Simulation summary

* Y$_2$Ni$_2$Pt$_5$Ga (P4/mbm, #127): DFT (r2SCAN) ħω_p 2.84 eV, √⟨v_F²⟩ 2.94 ×10⁵ m/s, product of electrical resistivity ρ and carrier mean free path λ 20.1 ×10⁻¹⁶ Ω m², minimum plasma frequency 2.70 eV, maximum plasma frequency 3.09 eV, electrical resistivity times electron mean free path (ρ·λ) for transport along the best axis 17.3 ×10⁻¹⁶ Ω m²
* In5Sn7 (Pmm2): DFT (r2SCAN) ħω_p 7.37 eV, √⟨v_F²⟩ 10.7 ×10⁵ m/s, product of electrical resistivity ρ and carrier mean free path λ 10.3 ×10⁻¹⁶ Ω m², minimum plasma frequency 6.66 eV, maximum plasma frequency 7.97 eV, electrical resistivity times electron mean free path (ρ·λ) for transport along the best axis 8.70 ×10⁻¹⁶ Ω m²
* Mg13Al14 (Im-3m): DFT (r2SCAN) ħω_p 7.00 eV, √⟨v_F²⟩ 9.37 ×10⁵ m/s, product of electrical resistivity ρ and carrier mean free path λ 10.0 ×10⁻¹⁶ Ω m²
* Ag$_6$SnF$_{12}$ (R-3, #148): DFT (r2SCAN) ħω_p 0.55 eV, √⟨v_F²⟩ 0.60 ×10⁵ m/s, product of electrical resistivity ρ and carrier mean free path λ 104 ×10⁻¹⁶ Ω m², minimum plasma frequency 0.34 eV, maximum plasma frequency 0.63 eV, electrical resistivity times electron mean free path (ρ·λ) for transport along the best axis 80.5 ×10⁻¹⁶ Ω m²
* Tl$_2$MgRh$_3$F$_{12}$ (R-3m, #166): DFT (r2SCAN) ħω_p 0.74 eV, √⟨v_F²⟩ 1.08 ×10⁵ m/s, product of electrical resistivity ρ and carrier mean free path λ 115 ×10⁻¹⁶ Ω m², minimum plasma frequency 0.04 eV, maximum plasma frequency 0.91 eV, electrical resistivity times electron mean free path (ρ·λ) for transport along the best axis 76.6 ×10⁻¹⁶ Ω m²
* La$_2$GdMg$_3$Ir$_2$Pd (Amm2, #38): DFT (r2SCAN) ħω_p 2.87 eV, √⟨v_F²⟩ 3.42 ×10⁵ m/s, product of electrical resistivity ρ and carrier mean free path λ 22.2 ×10⁻¹⁶ Ω m², minimum plasma frequency 2.54 eV, maximum plasma frequency 3.36 eV, electrical resistivity times electron mean free path (ρ·λ) for transport along the best axis 16.3 ×10⁻¹⁶ Ω m²
* Zr$_2$NbTe$_4$ (C2/m, #12): r2SCAN+rVV10 ħω_p 1.97 eV, √⟨v_F²⟩ 3.25 ×10⁵ m/s, product of electrical resistivity ρ and carrier mean free path λ 43.9 ×10⁻¹⁶ Ω m², minimum plasma frequency 1.32 eV, maximum plasma frequency 2.30 eV, electrical resistivity times electron mean free path (ρ·λ) for transport along the best axis 32.6 ×10⁻¹⁶ Ω m²
* GaCoLa₂Sb (P4/mmm, #123): r2SCAN+rVV10 ħω_p 3.76 eV, √⟨v_F²⟩ 5.87 ×10⁵ m/s, product of electrical resistivity ρ and carrier mean free path λ 20.9 ×10⁻¹⁶ Ω m², minimum plasma frequency 3.56 eV, maximum plasma frequency 3.85 eV, electrical resistivity times electron mean free path (ρ·λ) for transport along the best axis 19.9 ×10⁻¹⁶ Ω m²
* Rh₃PaH (Pm-3m, #221): DFT (r2SCAN) ħω_p 4.63 eV, √⟨v_F²⟩ 3.92 ×10⁵ m/s, product of electrical resistivity ρ and carrier mean free path λ 11.0 ×10⁻¹⁶ Ω m²
* Ca$_2$MgAu$_3$Ge$_4$ (P-4m2, #115): DFT (r2SCAN) ħω_p 4.23 eV, √⟨v_F²⟩ 6.80 ×10⁵ m/s, product of electrical resistivity ρ and carrier mean free path λ 19.6 ×10⁻¹⁶ Ω m², minimum plasma frequency 3.17 eV, maximum plasma frequency 4.68 eV, electrical resistivity times electron mean free path (ρ·λ) for transport along the best axis 16.6 ×10⁻¹⁶ Ω m²
* Zr$_4$CoNiP$_2$ (Pm, #6): DFT (r2SCAN) ħω_p 2.16 eV, √⟨v_F²⟩ 2.23 ×10⁵ m/s, product of electrical resistivity ρ and carrier mean free path λ 25.4 ×10⁻¹⁶ Ω m², minimum plasma frequency 1.73 eV, maximum plasma frequency 2.57 eV, electrical resistivity times electron mean free path (ρ·λ) for transport along the best axis 19.8 ×10⁻¹⁶ Ω m²
* NdOs$_2$Si$_2$ (I4/mmm, #139): DFT (r2SCAN) ħω_p 4.75 eV, √⟨v_F²⟩ 5.63 ×10⁵ m/s, product of electrical resistivity ρ and carrier mean free path λ 13.3 ×10⁻¹⁶ Ω m², minimum plasma frequency 4.04 eV, maximum plasma frequency 5.91 eV, electrical resistivity times electron mean free path (ρ·λ) for transport along the best axis 9.36 ×10⁻¹⁶ Ω m²
* Mg$_2$Ir$_5$InB$_2$ (P4/mbm, #127): DFT (r2SCAN) ħω_p 4.56 eV, √⟨v_F²⟩ 6.49 ×10⁵ m/s, product of electrical resistivity ρ and carrier mean free path λ 16.4 ×10⁻¹⁶ Ω m², minimum plasma frequency 3.79 eV, maximum plasma frequency 5.81 eV, electrical resistivity times electron mean free path (ρ·λ) for transport along the best axis 10.3 ×10⁻¹⁶ Ω m²
* Ba4PdCu3 (Pmm2): DFT (r2SCAN) ħω_p 3.04 eV, √⟨v_F²⟩ 3.83 ×10⁵ m/s, product of electrical resistivity ρ and carrier mean free path λ 22.7 ×10⁻¹⁶ Ω m², minimum plasma frequency 2.13 eV, maximum plasma frequency 3.67 eV, electrical resistivity times electron mean free path (ρ·λ) for transport along the best axis 17.2 ×10⁻¹⁶ Ω m²
* La$_3$N$_2$S (P-3m1, #164): DFT (r2SCAN) ħω_p 3.31 eV, √⟨v_F²⟩ 6.24 ×10⁵ m/s, product of electrical resistivity ρ and carrier mean free path λ 28.3 ×10⁻¹⁶ Ω m², minimum plasma frequency 1.55 eV, maximum plasma frequency 3.90 eV, electrical resistivity times electron mean free path (ρ·λ) for transport along the best axis 20.5 ×10⁻¹⁶ Ω m²
* Sr2Ni3IrAs4 (P-4m2): DFT (r2SCAN) ħω_p 3.33 eV, √⟨v_F²⟩ 3.58 ×10⁵ m/s, product of electrical resistivity ρ and carrier mean free path λ 19.6 ×10⁻¹⁶ Ω m², minimum plasma frequency 2.50 eV, maximum plasma frequency 3.67 eV, electrical resistivity times electron mean free path (ρ·λ) for transport along the best axis 15.4 ×10⁻¹⁶ Ω m²
* Mn$_5$B$_3$ (I4/mcm, #140): DFT (r2SCAN) ħω_p 2.86 eV, √⟨v_F²⟩ 2.65 ×10⁵ m/s, product of electrical resistivity ρ and carrier mean free path λ 17.7 ×10⁻¹⁶ Ω m², minimum plasma frequency 2.56 eV, maximum plasma frequency 3.38 eV, electrical resistivity times electron mean free path (ρ·λ) for transport along the best axis 13.3 ×10⁻¹⁶ Ω m²
* Cu$_3$AgZn$_2$ (C2/m, #12): DFT (r2SCAN) ħω_p 8.05 eV, √⟨v_F²⟩ 11.4 ×10⁵ m/s, product of electrical resistivity ρ and carrier mean free path λ 8.99 ×10⁻¹⁶ Ω m², minimum plasma frequency 7.23 eV, maximum plasma frequency 8.85 eV, electrical resistivity times electron mean free path (ρ·λ) for transport along the best axis 7.78 ×10⁻¹⁶ Ω m²
* Sr$_3$Ru$_4$Ga$_4$ (I-43m, #217): DFT (r2SCAN) ħω_p 1.54 eV, √⟨v_F²⟩ 2.69 ×10⁵ m/s, product of electrical resistivity ρ and carrier mean free path λ 58.9 ×10⁻¹⁶ Ω m²
* MgCu$_5$Ga$_7$ (Imm2, #44): DFT (r2SCAN) ħω_p 5.46 eV, √⟨v_F²⟩ 8.43 ×10⁵ m/s, product of electrical resistivity ρ and carrier mean free path λ 14.8 ×10⁻¹⁶ Ω m², minimum plasma frequency 4.68 eV, maximum plasma frequency 5.82 eV, electrical resistivity times electron mean free path (ρ·λ) for transport along the best axis 13.1 ×10⁻¹⁶ Ω m²
* La$_3$CoIn$_3$Si$_2$ (P-62m, #189): DFT (r2SCAN) ħω_p 2.01 eV, √⟨v_F²⟩ 3.48 ×10⁵ m/s, product of electrical resistivity ρ and carrier mean free path λ 45.0 ×10⁻¹⁶ Ω m², minimum plasma frequency 1.84 eV, maximum plasma frequency 2.32 eV, electrical resistivity times electron mean free path (ρ·λ) for transport along the best axis 33.6 ×10⁻¹⁶ Ω m²
* HfZrCSb (P-3m1, #164): DFT (r2SCAN) ħω_p 4.99 eV, √⟨v_F²⟩ 6.09 ×10⁵ m/s, product of electrical resistivity ρ and carrier mean free path λ 12.5 ×10⁻¹⁶ Ω m², minimum plasma frequency 4.06 eV, maximum plasma frequency 5.40 eV, electrical resistivity times electron mean free path (ρ·λ) for transport along the best axis 10.6 ×10⁻¹⁶ Ω m²
* Ca2BN (C2/m): r2SCAN+rVV10 ħω_p 2.85 eV, √⟨v_F²⟩ 4.66 ×10⁵ m/s, product of electrical resistivity ρ and carrier mean free path λ 29.5 ×10⁻¹⁶ Ω m², minimum plasma frequency 1.94 eV, maximum plasma frequency 3.34 eV, electrical resistivity times electron mean free path (ρ·λ) for transport along the best axis 22.4 ×10⁻¹⁶ Ω m²
* CrFeNi$_2$ (P4/mmm, #123): DFT (r2SCAN) ħω_p 3.57 eV, √⟨v_F²⟩ 3.11 ×10⁵ m/s, product of electrical resistivity ρ and carrier mean free path λ 13.2 ×10⁻¹⁶ Ω m², minimum plasma frequency 2.28 eV, maximum plasma frequency 4.06 eV, electrical resistivity times electron mean free path (ρ·λ) for transport along the best axis 10.3 ×10⁻¹⁶ Ω m²